CCSD(T)//PBE0-D3(BJ) gives the gas-phase reaction ScCp3 + H2O → ScCp2(OH) + CpH (remark: not checked against measurements) a reaction enthalpy at 298 K of -34.2 kJ/mol. r2SCAN-D4//ωB97X-D3(BJ) gives the gas-phase dissociative ionization e⁻ + BH2(tBu) → BH2⁺ + tBu + 2 e⁻ (remark: not checked against measurements) a thermochemical threshold energy at 0 K of 12.23 eV. ωB97M-V//PBE0-D3(BJ) predicts that the gas-phase reaction SiH3Cl → SiHCl + H2 has a reaction enthalpy at 298 K of 191.5 kJ/mol, a Gibbs energy of reaction at 298 K and 1 bar of 152 kJ/mol, a Gibbs energy of reaction at 500 K and 1 bar of 125 kJ/mol and a Gibbs energy of reaction at 700 K and 1 bar of 97 kJ/mol. PBE0-D3(BJ)//ωB97X-D3(BJ) predicts that the gas-phase dissociative electron attachment e⁻ + Al(allyl)2 → Al(allyl) + allyl⁻ (remark: not checked against measurements) has a thermochemical threshold energy at 0 K of 0.85 eV. HSE06 on r2SCAN geometries gives an O atom (bonded to 3 In and 1 Zn at 2.01 to 2.34 Å) in non-crystalline In–Ga–Zn oxide with [In]:[Ga]:[Zn] = 3:1:2 (defect-free, quenched sample 1) (remark: such values missed their lab check; a learned potential made the glass) a quadrupole coupling C_Q of ¹⁷O of 3.16 MHz. rev-vdW-DF2 predicts that the decomposition SiH₃Cl* → SiH₂Cl* + H* over Si-terminated IrSi(011), indexed with b < a < c (remark: not checked against measurements) has a reaction energy (each species adsorbed separately) of -1.65 eV. LC-ωPBE-D3(BJ)/SMD//B3LYP-D4 predicts that Si-O bond breaking by the HF/H₃O⁺ pair in the water-solvated Si(OSiH₃)₂(CH₃)-OSiH₃ cluster model of a low-dielectric-constant organosilicate (3 further explicit waters, etchant at 1 mol/L, its parts already together, direct path with no adduct) (remark: this method missed its lab check; the change with temperature is unreliable) has a log10 of the Eyring rate per bond in s⁻¹ (80 °C, 1 mol/L of preassociated etchant) of -1.7. HISS predicts that a Si dangling bond (backed by two C and one N) near the interface of nitrided SiO2 on 4H-SiC(11-20) (0.6 Å into the 4H-SiC from interface 2, total charge 0, reaction: Si-H + H2O → Si-OH + H2) (remark: one path at one site in one model; an end point may not be fully relaxed; not checked against measurements) has an energy of the initial state relative to the neutral passivated site alone and H2O in the gas of 1.27 eV, an energy of the transition state relative to the neutral passivated site alone and H2O in the gas of 1.99 eV and an energy of the final state relative to the neutral passivated site alone and H2O in the gas of -0.64 eV. scalar-relativistic r2SCAN predicts that a single gas-phase pair of neutral N and Y atoms (lowest electronic state found) has a highest occupied orbital energy (1 Å apart) of -2.75 eV, a highest occupied orbital energy (1.1 Å apart) of -2.89 eV, a highest occupied orbital energy (1.2 Å apart) of -3.06 eV, a highest occupied orbital energy (1.3 Å apart) of -3.22 eV, a highest occupied orbital energy (1.4 Å apart) of -3.33 eV and a highest occupied orbital energy (1.5 Å apart) of -3.38 eV. LDA gives a 5-layer stack of BN in Ab Ca Ac Ca Ac stacking (sites lettered from the bottom, anions in capitals) (remark: not checked against measurements) a theoretical band gap of 4.10 eV. binary-encounter-Bethe (BEB) theory on Hartree-Fock orbitals with an ωB97M-V threshold gives gaseous Ta(NEt2)2 (name: bis(diethylamido)tantalum) (remark: not checked against measurements; Hartree-Fock's electronic state may differ from DFT's) a peak total electron-impact ionization cross section of 31.5 Å² and an electron energy at the peak of the ionization cross section of 72 eV. rev-vdW-DF2 predicts that the reaction BH2N(C(CH3)(NCH3))(CH3)* → BHN(C(CH3)(NCH3))(CH3)* + H* on Co(0001) (remark: not checked against measurements) has a reaction energy (each species adsorbed separately) of 0.02 eV. HSE06 ΔSCF on r2SCAN+rVV10 geometries gives a surface Hf atom (bonded to 6 O, and to O of the adsorbate; 1.8 Å below the adsorbate-free surface's top heavy atom) beside intact adsorbed CO2 on hydroxylated monoclinic HfO2(-111), with 2.3 terminal OH and 2.3 bridging OH per nm² (coverage 0.76 per nm²) (remark: its lab check passed, but had no case like this; its calibration, in a metal, may not carry over; at best metastable, as a reacted form is lower; less sure for a transition metal in a compound) a core-level Hf 4f7/2 binding energy (from the vacuum level of the adsorbate-free surface, calibrated to one measured line) of 21.54 eV. r2SCAN+rVV10//rev-vdW-DF2 gives the reaction Ru(C2H5)Cp(CO)2* + H* → RuCp(CO)2* + C2H6* on Ru(0001) precovered with 10.1 H per nm² (1.59 nm² cell) (remark: the same calculation in rev-vdW-DF2 missed its lab check on clean surfaces' barriers; the barrier may be too high, as the path starts above the reactants' lowest state; the search may have missed a lower arrangement of the layer) an activation barrier from the separately adsorbed reactants of 1.21 eV. r2SCAN-D4//PBE0-D3(BJ) predicts that the gas-phase reaction LaMe3 + H2O → LaMe2(OH) + CH4 (remark: not checked against measurements) has a reaction enthalpy at 298 K of -199.6 kJ/mol. r2SCAN with HSE06 band edges predicts that the Co_Ti defect in macedonite (TiPbO₃) (remark: a further charge may be stable; this method missed its lab check) has a highest stable charge of 0.00 e and a lowest stable charge of -2 e.